DFT results

| Formula | Symmetry | Case | Functional | Result |
|---|---|---|---|---|
| ClCuHgSe | Pbam | - | HSE06 | computed smallest direct gap 1.87 eV |
| La2InSn2 | P4/mbm | temperature: 1200 | PET-MAD | thermal expansion anisotropy (α_max − α_min along the cell axes) from 300 K to 1200 K in MD with a universal potential 31.7 ×10⁻⁶ K⁻¹ |